Calculated properties

crystal & space group & system & theory & remark & [E(slab + n H) − E(slab) − (n/2) E(H2)]/n without ZPE [eV] \\
\hline
TaP & I41md & free-standing 0.57 nm thick (001) film, 4 atomic layers, unlike faces with the top one Ta-terminated, with 9 H atoms/nm² adsorbed in an ordered layer on the top face & DFT (r2SCAN) & not checked against measurements; the relaxation wasn't fully converged; magnetic here, unlike the bulk, perhaps spuriously & -1.06 \\